Simulation summary

## (10$\bar{1}$0) w-boron nitride surface
r²SCAN+rVV10 results
E$_{surf}$: 2.49 J/m2

## Hf4GaSnC2 [P-6m2], (10-10) surface
PBEsol results
E$_{surf}$: 1.99 J/m2